First-principles data

With transition-state theory on ωB97M-V//r2SCAN+rVV10, we obtain for (cyclopentadienyl)tris(dimethylamido)hafnium adsorbed on a full inhibitor layer of butyl(dimethylamino)dimethylsilane (bound by SiMe2(nBu)(NMe2) + H* → SiC6H15* + C2H7N; 2.1 per nm²) on non-crystalline SiO$_{2}$ with 4.1 surface OH groups per square nanometer (1.45 nm² cell) (remark: not checked against measurements; one patch of a glass that a learned potential made; the slab has a lower form; with estimated vibrations) a Arrhenius activation energy of molecular desorption (250 °C) of 0.81 eV, a log10 of the rate constant of molecular desorption in s⁻¹ (150 °C) of 9.5, a log10 of the rate constant of molecular desorption in s⁻¹ (250 °C) of 11.3 and a log10 of the rate constant of molecular desorption in s⁻¹ (350 °C) of 12.6. Calculations on MoCl5 adsorbed on a full inhibitor layer of (dimethylamino)trimethylsilane (bound by SiMe3(NMe2) → SiC5H14N* + ½ H2; 2.0 per nm²), less one molecule per cell, on pristine W(110) (1.48 nm² cell) with transition-state theory on rev-vdW-DF2//r2SCAN+rVV10 (remark: not checked against measurements; with estimated vibrations) yield a Arrhenius activation energy of molecular desorption (400 °C) of 6.71 eV, a log10 of the rate constant of molecular desorption in s⁻¹ (250 °C) of -46.0, a log10 of the rate constant of molecular desorption in s⁻¹ (400 °C) of -31.6 and a log10 of the rate constant of molecular desorption in s⁻¹ (550 °C) of -22.4. With transition-state theory on r2SCAN+rVV10, we obtain for tricarbonyl(2,3-dimethylbutadiene)ruthenium adsorbed on a full inhibitor layer of acetylacetone (enol) (bound by Hacac → C5H7O2* + ½ H2; 2.5 per nm²) on bare Ru(0001) (1.57 nm² cell) (remark: not checked against measurements; it binds more strongly between the inhibitors; rates may be too high at low temperature; with estimated vibrations) a Arrhenius activation energy of molecular desorption (250 °C) of 0.68 eV, a log10 of the prefactor of molecular desorption in s⁻¹ (250 °C) of 18.4, a log10 of the rate constant of molecular desorption in s⁻¹ (150 °C) of 10.4, a log10 of the rate constant of molecular desorption in s⁻¹ (250 °C) of 11.9 and a log10 of the rate constant of molecular desorption in s⁻¹ (350 °C) of 13.0. Calculations on ethanol adsorbed on a-Si$_{3}$N$_{4}$ with 4.3 NH$_{2}$/nm² and 4.3 NH/nm² (1.16 nm² cell) with transition-state theory on rev-vdW-DF2//r2SCAN+rVV10 (remark: not checked against measurements; one patch of a glass that a learned potential made; the slab has a lower form) yield a Arrhenius activation energy of molecular desorption (250 °C) of 0.71 eV, a log10 of the rate constant of molecular desorption in s⁻¹ (150 °C) of 8.1, a log10 of the rate constant of molecular desorption in s⁻¹ (250 °C) of 9.7, a log10 of the rate constant of molecular desorption in s⁻¹ (350 °C) of 10.8 and a log10 of the rate constant of molecular desorption in s⁻¹ (450 °C) of 11.6. Calculations on W(CO)6 adsorbed on amorphous Al2O3 with 7.2 OH per nm² (1.11 nm² cell) with transition-state theory on rev-vdW-DF2//r2SCAN+rVV10 (remark: not checked against measurements; includes a surface proton's move; one patch of a glass that a learned potential made; the slab has a lower form) yield a Arrhenius activation energy of molecular desorption (250 °C) of 0.49 eV, a log10 of the rate constant of molecular desorption in s⁻¹ (150 °C) of 11.4 and a log10 of the rate constant of molecular desorption in s⁻¹ (250 °C) of 12.5. With transition-state theory on rev-vdW-DF2//r2SCAN+rVV10, we obtain for tetrakis(tert-butoxo)hafnium adsorbed on a full inhibitor layer of (dimethylamino)trimethylsilane (bound by SiMe3(NMe2) + H* → SiC3H9* + C2H7N; 2.5 per nm²), less one molecule per cell, on amorphous HfO2 with 6.7 OH per nm² (1.19 nm² cell) (remark: not checked against measurements; crowded by its periodic images; one patch of a glass that a learned potential made; with estimated vibrations) a Arrhenius activation energy of molecular desorption (250 °C) of 0.98 eV, a log10 of the rate constant of molecular desorption in s⁻¹ (150 °C) of 9.1, a log10 of the rate constant of molecular desorption in s⁻¹ (250 °C) of 11.4 and a log10 of the rate constant of molecular desorption in s⁻¹ (350 °C) of 12.9.